Calculations on the (100) surface of LaCuO3 (Pbcm) (8.0 Å film) with DFT (PBEsol) yield a surface energy γ of 0.80 J m-2.
Calculations on the (101) surface of HfSc₂P₂ (P4/mbm) (12.7 Å film) with r2SCAN meta-GGA yield a surface energy γ of 1.92 J m-2.
With r2SCAN+rVV10+SOC, we obtain for the (010) surface of HfLi₂K₂Se₄ (C2/m) (6.0 Å film) (remark: doubtful: it includes the strain energy of another functional's geometry) a surface energy γ of 0.68 J m-2.
With vdW-DF3-opt2, we obtain for the (110) surface of AuPtW (P4/nmm) (9.8 Å film) (remark: doubtful: it includes the strain energy of another functional's geometry) a surface energy γ of 2.49 J m-2.